First-principles data

Within r²SCAN+rVV10, the fluorinated (111) surface of bixbyite In2O3 with 3.4 bridging F atoms per nm², following adsorption of 4.5 HF per nm² (in-plane supercell area: 1.78 nm2) (remark: a rebuilt layer, which a real surface needn't reach; from a provisional projection) is found to have a mean F-In ICOHP (added F bonded to 1 In) of -4.83 eV and a mean F-In bond order ICOBI (added F bonded to 1 In) of 0.48.